Calculated properties

rev-vdW-DF2 predicts that the band of the rock of NH2 bonded to Si (the lower in wavenumber of 2 such; one mode per cell) at the reacting site after the step N-MoF5* + NH3 → N-MoF4(NH2)* + HF (earlier: MoF6 binds at N-H and loses F as HF; one surface proton had also moved) on β-phase Si₃N₄ (0001) surface with areal densities of 6.0 NH₂/nm² and 6.0 NH/nm² (cell area 1.5 nm²) (remark: not checked against measurements; the product may have lower forms) has an infrared intensity (per cell, field normal to the surface) of 1.2 km/mol.
DD-r2SCAN predicts that magnesium replacing tin in tetragonal rutile tin dioxide (spin-polarized, total moment 2 μB at charge state 0 and 1 μB at charge state -1) (remark: such values missed their lab check) has a vertical emission energy if radiative (electron capture at charge 0) of 0.98 eV, a vertical photoionization energy (electron release from charge -1) of 3.60 eV, a vertical emission energy if radiative (hole capture at charge -1) of 0.39 eV and a vertical photoionization energy (hole release from charge 0) of 3.01 eV.
harmonic transition-state theory on RPBE//rev-vdW-DF2 predicts that the reaction Mo(N(CH3)2)4* → Mo(N(CH3)2)3* + N(CH3)2* on Mo(321) precovered with 5.4 Al per nm² (1.67 nm² cell) (remark: may be too fast, as any rise to the separated fragments isn't counted) has a log10 of the reaction probability per collision from the gas (300 °C) of -13.5.
optB88-vdW//rev-vdW-DF2 predicts that CH₃CCH* → CH₃CC* + H* on η2-CuAl(001) (Al/Cu-terminated, axis convention b < c < a) (remark: not checked against measurements) has a reaction energy (each species adsorbed separately) of 0.75 eV.
rev-vdW-DF2 with HSE06 band edges predicts that the tantalum interstitial in rhombohedral bismuth telluride (chemical potentials referenced to the elemental phases) (remark: a lower state may be missing; not checked against measurements) has a formation energy with Fermi level in mid gap of 1.76 eV and a most stable charge with Fermi level in mid gap of 3 e.
LC-ωPBE-D3(BJ)/SMD//B3LYP-D4 gives Ti–O bond cleavage in TiF₃-OTi(OH)₃ (a cluster model of TiO₂) by OH⁻ in aqueous solution (3 more waters included explicitly, 1 mol dm⁻³ etchant, proceeds by hydrolysis) (remark: this method missed its lab check; the change with temperature is unreliable; rough, as its top isn't a saddle; the metal has fewer neighbors than in many solids, so may react far more easily than its film; the metal may hold too few waters; ωB97M-V's barriers on metals are below measured ones; forms with a further bridge, which can be much lower, were left out) a log10 of the Eyring rate per bond in s⁻¹ (80 °C, 1 mol/L of etchant) of 8.5.
DD-RSH-CAM gives erbium replacing boron in Al₇BN₈ (Cm) (chemically ordered alloy) (remark: the carriers may be the host's own; 4f levels left out) a transition level above valence band (+1/0) of 0.24 eV and a transition level below conduction band (+1/0) of 5.65 eV.
DD-PBE0 on HSE06 geometries gives Hf on Zr's site next to Ti on Zr's site in monoclinic ZrO2 (P21/c) (charge -2, spin 1, about C1 symmetry, nucleus: Ti with 7 O at 2.15 to 2.34 Å, part of the defect and with the most spin) (remark: transition-metal guests' couplings missed their lab check; the orbital term is left out, and may be large) an axial ⁴⁷Ti hyperfine coupling b (A∥ = a + 2b) of -2.91 MHz.
PBEsol with a finer k-mesh on r2SCAN+rVV10 geometries gives tetragonal (P4mm) PbZr₀.₅Ti₀.₅O₃(001) sandwiched between short-circuited Cr(001) electrodes (17 cation planes thick, ending in (Zr,Ti)O2, ordered alloy, bcc Cr strained to fit the film, abrupt single-domain model) (remark: the same calculation in r2SCAN+rVV10 missed its lab check; carriers spilled into the film in r2SCAN+rVV10, so barriers and fields reflect a pinned band edge, not the interface; includes any change in the interface's bonding) a change in the electron barrier on polarization switching (pointing away from the electrode minus toward it) of 0.52 eV.
rev-vdW-DF2 gives a 3-atom Zn cluster on α-cristobalite SiO2(101) with 2.4 OSiMe3 and 2.4 OH per nm² (unreacted with the surface) (remark: the same calculation in r2SCAN+rVV10 missed its lab check; may include a change of the surface itself; an atom lies within the surface; the flat form isn't level) an energy of the heaped or upright form less the flat-lying form of -0.04 eV.
RPBE//rev-vdW-DF2 gives the surface reaction cyclo[C(CH₂CH₃)(SiCl₂)CHCHCHCH](ads) → cyclo[C(CH₂CH₃)(SiCl)CHCHCHCH](ads) + Cl(ads) on CoSi₂(110) with mixed Co/Si termination (remark: not checked against measurements) a reaction energy (each species adsorbed separately) of -0.16 eV.
r2SCAN+rVV10 predicts that the 8-formula-unit perovskite BaTiO₃ cell containing 1 Al and 1 Nb in place of Ti atoms (lowest-energy config. found, stress = 0, SG Cm, pseudocubic a ≤ b ≤ c) (remark: not checked against measurements; the cell is polar, so this may be a frozen ferroelectric's response; includes local shifts around the defects) has an ionic polarization from formal charges of 14.5 μC/cm².
r2SCAN+rVV10 predicts that initially bare TiN(100), after adsorbing 8.4 I per nm² (0.71 nm² cell) has a work function of 5.04 eV and a change in work function from the unmodified surface of 2.23 eV.
optB88-vdW//rev-vdW-DF2 gives AlH(CH₃)₂* → AlH(CH₃)* + CH₃* over Al₃Sc(111) terminated by Al and Sc, I precoverage 5.2 nm⁻² (surface cell area 1.16 nm²) (remark: the same calculation in rev-vdW-DF2 missed its lab check on clean surfaces' barriers; an adsorbed state may be short-lived; only an estimate, as no saddle converged) an activation barrier from the adsorbed reactant of 0.91 eV.
binary-encounter-Bethe (BEB) theory on G0W0 levels//ωB97X-D3(BJ) gives gaseous AlMe(NH2)2 (name: diamido(methyl)aluminium) (remark: this method missed its lab check) a peak total electron-impact ionization cross section of 12.0 Å².
r2SCAN+rVV10 on r2SCAN geometries gives the recoil ejection of HfBr3 from the surface of amorphous HfO₂ with 6.7 OH per nm², then with OH replaced by Br at 6.7 per nm² (outward-normal kick to the whole HfBr₃ group incl. shared ligands, 2 Hf-O and 1 Br-Hf bonds to the surface, Hf 2.07 Å below the highest atom, 1.19 nm² cell, 0 K) (remark: not checked against measurements; a learned potential made the glass) a frozen-atom removal energy (to take neutral HfBr3 far away with every atom frozen) of 8.96 eV.
optB88-vdW//rev-vdW-DF2 predicts that the reaction Rh(EtCp)(chd)* → Rh(cyclo[CH2CHCHCHCHCH])(EtCp)* + H* on Rh(211) (chd: 1,3-cyclohexadiene) (remark: the same calculation in rev-vdW-DF2 missed its lab check; an adsorbate's ring lies on the surface, and has nearly left its metal; further bonds break past the saddle) has an activation barrier from the adsorbed reactant of 0.63 eV.
r2SCAN meta-GGA gives an O atom (bonded to 2 Ga and 1 Zn; 3.38 Å from the defect) at an O vacancy (charge +2; the missing O was bonded to 1 Ga and 3 Zn; nearest metals Ga at 2.1 Å, Zn at 2.2 Å, Zn at 2.3 Å, Zn at 2.4 Å and Zn at 3.7 Å) in amorphous Ga-Zn mixed oxide with a molar Ga-to-Zn ratio of 1:1 (remark: not checked against measurements; a learned potential made the glass; without the cell's charged background, about 0.2 eV higher per unit of positive charge; with the core hole its sign may differ) an initial-state O 1s binding-energy shift (relative to its element's mean in the defect-free film) of 0.68 eV and an initial-state O 1s binding-energy shift (relative to the same atom without the defect) of 0.34 eV.
PBEsol on r2SCAN geometries predicts that the recoil ejection of GeO from the surface of oxygen-modified germanium (100) (starting surface: clean, p(2×2) asymmetric dimers, amount added: 18.8 atoms/nm²) (whole GeO group kicked away from the surface along its normal, ligands shared with neighbours included, 3 Ge-O and 1 O-Ge surface bonds, Ge 1.11 Å below the topmost atom, 1.28 nm² slab cell at 0 K) (remark: the same calculation in r2SCAN missed its lab check on differences between elements' cohesive energies) has a frozen-atom removal energy (to take neutral GeO far away with every atom frozen) of 10.87 eV.
DD-PBE0 predicts that an interstitial O2 molecule in amorphous InGaZnO4 (mean over sites beside voids) (remark: a learned potential made the glass; not checked against measurements; it may sooner change its charge at most sites; a lower hop is often missed; one hop doesn't show how mobile it is; the sites that gave a value needn't be typical) has a lowest single-hop barrier (charge 0, O2 moves to another place) of 1.91 eV.
TASK gives a Ga dangling-bond site backed by three N and substituted with Ge, near the interface of SiO₂ on the polar orientations of Al₀.₂₅Ga₀.₇₅N (in the Al₀.₂₅Ga₀.₇₅N layer, 0.5 Å from its metal-polar (0001) boundary with SiO₂ (interface 1)) (remark: one site in one model; one charge is only metastable; the carrier is trapped on other atoms nearby; the same calculation in HSE06 missed its lab check) a transition level above valence band of Al0.25Ga0.75N (-1/-2) of 3.89 eV.
ωB97X-D3(BJ) predicts that the product complex of the gas-phase ligand exchange Cu(P(CH3)3)(acac) + Al(CH3)3 → Cu(P(CH3)3)(CH3) + Al(acac)(CH3)2 (singlet; acac: acetylacetonate) has a Cu-O distance (bond that the reaction breaks) of 2.96 Å, a Cu-O Mayer bond order (bond that the reaction breaks) of 0.00, a Al-C distance (bond that the reaction breaks) of 4.30 Å, a Al-C Mayer bond order (bond that the reaction breaks) of 0.00, a Cu-C distance (bond that the reaction forms) of 1.94 Å and a Cu-C Mayer bond order (bond that the reaction forms) of 1.01.
r2SCAN+rVV10 gives non-polar orthorhombic (Pbcn) Hf0.75Zr0.25O2 with Ga on 12.5% of the cation sites and compensating vacancies on 3.12% of the O sites (stress-free, one quasi-random Hf21Zr7Ga4O62 cell) (remark: not checked against measurements) an energy relative to the polar Pca21 phase of 62.9 meV per formula unit.
HSE06 hybrid DFT gives B migration by the interstitial mechanism in zinc-blende AlAs (F-43m) (path: the lowest for long-range travel, charge -1) (remark: a rival form or path lies close; not checked against measurements) a lowest principal value of the saddle's elastic dipole less the ground state's orientation average (positive if it expands the crystal) of -15.0 eV, a middle principal value of the saddle's elastic dipole less the ground state's orientation average (positive if it expands the crystal) of -5.3 eV and a highest principal value of the saddle's elastic dipole less the ground state's orientation average (positive if it expands the crystal) of 10.2 eV.
DD-r2SCAN gives an oxygen interstitial paired with hafnium replacing aluminum in sapphire (alumina) (ground-state configuration in each charge state) (remark: the supercell may bias an open shell's anisotropy; not checked against measurements) a lowest principal value of the elastic dipole (positive if it expands the crystal) (charge +2, Fermi level at the valence band top) of 26.9 eV, a middle principal value of the elastic dipole (positive if it expands the crystal) (charge +2, Fermi level at the valence band top) of 28.2 eV and a highest principal value of the elastic dipole (positive if it expands the crystal) (charge +2, Fermi level at the valence band top) of 46.8 eV.
r2SCAN with semicore states predicts that an O atom (bonded to 4 Zn at 1.99 to 2.05 Å) in amorphous In-Zn mixed oxide with a molar In-to-Zn ratio of 1:5 (quenched sample no. 4, free of defects) (remark: such values missed their lab check; a learned potential made the glass; the sign means little, as η is near 1) has a quadrupole coupling C_Q of ¹⁷O of -1.42 MHz.
DFT (PBEsol) gives wurtzite AlN with Y on 8.33% of the cation sites ((0001) film at +2% biaxial strain, one quasi-random Al44Y4N48 cell, uniform polarization reversal through the layered hexagonal structure) (remark: the same calculation in r2SCAN+rVV10 missed its lab check; real films switch at far lower fields) an intrinsic coercive field from the path's steepest slope (forward) of 23.8 MV/cm and an intrinsic coercive field from the path's steepest slope (backward) of 23.8 MV/cm.
r2SCAN meta-GGA gives an O atom (bonded to 2 In, 1 Ga and 1 Zn; 3.76 Å from the defect) at interstitial H (charge +1; as a hydroxyl; nearest metals In at 2.4 Å, Zn at 2.6 Å, In at 2.6 Å, In at 2.9 Å and Ga at 3.0 Å) in a-In–Ga–Zn–O with cation ratio In:Ga:Zn = 3:1:1 (remark: such values missed their lab check; a learned potential made the glass) a quadrupole coupling C_Q of ¹⁷O of -2.10 MHz and a field-gradient asymmetry η of 0.41.
B3LYP-D4/C-PCM with 12 explicit outer waters predicts that [Ge(C₂H₅NO₂)(OH)(H₂O)]+ (solvent: water) (trigonal pyramidal, singlet, ligand bound by 1 carboxyl O, protonated at amine N; ligand, in any protonation state: glycinate) has a mean bond length from Ge to the ligand's carboxyl O of 2.003 Å, a mean bond length from Ge to hydroxide of 1.870 Å, a mean bond length from Ge to water of 2.027 Å, a number of hydrogen bonds donated to the outer waters of 6 and a number of hydrogen bonds accepted from the outer waters of 3.
HSE06 hybrid DFT predicts that C on O's site next to Ga on In's site in bixbyite In2O3 (Ia-3) (in its lowest form at each charge) (remark: an unsure charge correction; not checked against measurements) has a relaxation volume (charge +4, Fermi level at the valence band top) of 17.6 Å³ and a relaxation volume (charge +4, Fermi level at the conduction band bottom) of 41.3 Å³.
LDA on r2SCAN+rVV10 geometries predicts that a free-standing (111) film of 6 cation layers cut from monoclinic (P21/c) Hf0.5Zr0.5O2 (Hf and Zr in alternate planes, bare, doped with 2 Y for Hf and 1 O vacancy per 49 Å² cell, dopants in the second cation layer) (remark: not checked against measurements) has a solution energy (taking up bixbyite Y2O3 and giving off monoclinic HfO2) of 0.097 eV per Y and a change on doping in the vacuum-level step (face near the dopants minus far face) of -0.72 eV.
transition-state theory on rev-vdW-DF2//r2SCAN+rVV10 gives the etch step Cl2(g) → Cl (on 1 O) + Cl (on 2 Ga), with the surface's O-Ga formed (Cl2 breaking its Cl-Cl bond) on β-Ga₂O₃(010) surface without terminating groups (1.37 nm² surface cell) (remark: not checked against measurements; the surface is metastable, as it has a lower form) a log10 of the rate constant of crossing the barrier in s⁻¹ (from the adsorbed state, 25 °C) of 10.5, a log10 of the rate constant of crossing the barrier in s⁻¹ (from the adsorbed state, 250 °C) of 11.2 and a log10 of the rate constant of crossing the barrier in s⁻¹ (from the adsorbed state, 600 °C) of 11.5.